{"compound": "hydroxyl-covered (0001) face of alpha-Al2O3 bearing 15.3 bridged OH groups per square nanometre", "system": "surface O atom (bonded to H and 2 Al; accepting an H bond from O; level with the surface's top heavy atom; one of 21 alike)", "method": "r2SCAN on r2SCAN+rVV10 geometries", "Bader charge of O (ground state) [e]": -1.46, "Bader charge of O (with the core hole, counting its charge) [e]": -0.89, "range of the initial-state O 1s shifts over the like atoms (highest less lowest) [eV]": 0.37}
{"compound": "alpha-quartz SiO2", "space_group": "P3221", "system": "Ge on Si's site next to interstitial Na, charge +1, atom: O with 1 Si at 1.64 Å, 1 Ge at 1.76 Å and 1 Na at 2.39 Å, 1.8 Å from the defect", "method": "DFT-r2SCAN", "Bader charge of O (ground state) [e]": -1.48, "change in the Bader charge of O (from the perfect crystal) [e]": 0.15}
{"compound": "hydroxylated monoclinic ZrO2(-111) surface (4.5 bridging OH/nm²)", "system": "surface O atom (bonded to H and Zr; accepting an H bond from N; 0.4 Å above the adsorbate-free surface's top heavy atom) beside intact adsorbed SiMe3(NHSiMe3), adsorbed at a surface density of 0.75 × 10¹⁴ per cm²", "method": "r2SCAN on r2SCAN+rVV10 geometries", "remark": "a bond of the surface opens", "Bader charge of O (ground state) [e]": -1.28, "Bader charge of O (with the core hole, counting its charge) [e]": -0.80}
{"compound": "hydroxylated m-HfO2(-111) slab with 2.3 singly coordinated and 2.3 bridge-bonded OH groups per nm² of surface", "system": "surface O atom (bonded to 3 Hf, and to Si of the adsorbate; 1.2 Å below the adsorbate-free surface's top heavy atom) beside intact adsorbed SiH4, adsorbed at a surface density of 0.76 × 10¹⁴ per cm²", "method": "r2SCAN on r2SCAN+rVV10 geometries", "Bader charge of O (ground state) [e]": -1.52, "Bader charge of O (with the core hole, counting its charge) [e]": -0.92}
{"compound": "InGaZnO4", "space_group": "P2/m, #10", "system": "indium–oxygen divacancy (V(In)–V(O)), Ga and Zn ordered in rows, charge -1, on the O site with 1 Zn at 1.98 Å and 3 In at 2.15 to 2.17 Å and the In site with 6 O at 2.15 to 2.21 Å, atom: O with 1 Zn at 1.88 Å and 2 In at 2.06 Å, 2.4 Å from the defect", "method": "DFT-r2SCAN", "Bader charge of O (ground state) [e]": -1.25, "change in the Bader charge of O (from the perfect crystal) [e]": 0.03}
{"compound": "clean NiAl(110)", "system": "O atom (bonded to 2 Al and Ni of the surface) of reacted N2O (split into N2 (on Ni) and O (on Al and Ni)), adsorbed at a surface density of 1.08 × 10¹⁴ per cm²", "method": "r2SCAN on r2SCAN+rVV10 geometries", "remark": "other products may be lower", "Bader charge of O (ground state) [e]": -1.52, "Bader charge of O (with the core hole, counting its charge) [e]": -0.96, "adsorbate's gain of Bader electrons with the core hole (which overstates the charge transfer)": 0.47}
{"compound": "SiC", "space_group": "F-43m, #216", "system": "substitutional O on the C site at the (111) extrinsic stacking fault, net charge 0 e", "method": "DFT-r2SCAN", "Bader charge of O (on the site nearest the fault plane) [e]": -1.70, "distance from O to its nearest atom (on the site nearest the fault plane) [Å]": 1.674, "Bader charge of O (far from the fault) [e]": -1.72, "distance from O to its nearest atom (far from the fault) [Å]": 1.879, "relaxation volume (far from the fault) [Å³]": 0.4}